Calculated properties

HSE06 predicts that a pair made of a scandium dopant on a hafnium site and a fluorine dopant on an oxygen site in ferroelectric orthorhombic HfO2 (in its lowest form at each charge) (remark: not checked against measurements) has a P_min (q = 0), lowest principal value of the elastic dipole tensor Pij (P > 0 for expansion) of -1.9 eV, a median of the three elastic dipole tensor eigenvalues for the defect with charge 0 (positive when the crystal tends to expand) of 1.1 eV and a P1 in the 0 charge state (elastic dipole principal values ordered P1 ≥ P2 ≥ P3, positive for dilatation of the crystal) of 2.5 eV.

harmonic transition-state theory on RPBE//rev-vdW-DF2 gives the reaction HCOO* → HCO* + O* on Ir(100) a log10(kf/s⁻¹) at 200 °C of 2.7, a log10(kf/s⁻¹) at 300 °C of 4.3, a log10(kf/s⁻¹) at 400 °C of 5.5 and a base-10 logarithm of the per-site reverse rate constant in s⁻¹ at 300 °C and unit coverages of 7.6.

r2SCAN gives vacancy-mediated cadmium diffusion in Cu in Fm-3m (on Cu's site, paired with a vacancy of Cu) a Bader charge on Cd at the saddle point of 0.22 e, a local magnetic moment on Cd in the transition state of 0 μB, a relaxation volume at the saddle point of 6.0 Å³ and a nearest cadmium-copper distance at the transition state of 2.55 Å.

RPBE//r²SCAN+rVV10 predicts that the removal of one surface atom as H2O(g) on initially bare (110)-oriented rutile SnO2 after a surface uptake of 1.6 × 10¹⁴ HF/cm² (1.29 nm² cell) (remark: not checked against measurements; an upper bound; sensitive to the slab's thickness) has a removal energy at the easiest site found, with any ligands taken from the surface of 3.20 eV.

HSE06 on r²SCAN+rVV10 geometries predicts that a SnS-type SnSiSSe monolayer with Si and Se on top and Sn and S on the bottom (relaxed from a polar start) (remark: not checked against measurements; another form is lower than the polar one) has a 2D polarisation P∥ parallel to the layer of 497 pC/m, a V(top vacuum) − V(bottom vacuum) of -1.006 V and an effective charge per metal atom averaged over the polar displacement of 4.3 e.

r2SCAN gives a Zn atom (bonded to 4 O; 3.49 Å from the defect) at an O vacancy holding two H (charge +2; as one H on metal and a hydroxyl; the missing O was bonded to 4 Zn; nearest metals Zn at 1.9 Å, Zn at 2.0 Å, Zn at 2.4 Å, Zn at 2.7 Å and Zn at 3.5 Å) in amorphous Ga-Zn oxide (Ga:Zn = 1:5) (remark: such values missed their lab check; a learned potential made the glass; the sign means little, as η is near 1) a ⁶⁷Zn quadrupole coupling constant (C_Q) of 12.9 MHz and a quadrupole asymmetry parameter η of 0.90.

HSE06+D3(BJ)//r²SCAN+rVV10 predicts that Mn4 on S-deficient monolayer MoS2 (freestanding, one S vacancy per 16 top S sites) (lowest form found, unreacted with the surface) (remark: the same calculation in r2SCAN+rVV10 missed its lab check; its magnetic state differs between methods; the flat form isn't level) has an E_bind per atom, free-atom reference (positive = stable) of 2.13 eV.

PBEsol ΔSCF on HSE06 geometries predicts that an O atom (bonded to 1 H at 1.02 Å and 1 Si at 1.58 Å with an angle of 109°; bonded to the added H; 1.3 Å into the amorphous SiO2 from the interface at the C face (000-1) of 4H-SiC) at interstitial H (charge -1; 0.5 Å into the amorphous SiO2 from the interface at the C face (000-1) of 4H-SiC) in a stack of nitrided SiO2 on the polar faces of 4H-SiC (remark: atoms' shifts narrowly missed their lab check; one small model of the interface; its carriers may lie in a trap of the stack's own; the H stays a proton, with its electrons on the stack's own atoms) has an EB − ⟨EB⟩ for O 1s (average taken inside the amorphous SiO2 without the defect) of -2.29 eV, an O 1s binding energy shift due to initial-state effects, relative to the line averaged over the interior of the amorphous SiO2 before the defect is introduced of -1.83 eV and a ΔBE(O 1s), final-state component, w.r.t. avg. BE inside defect-free a-SiO2 of -0.46 eV.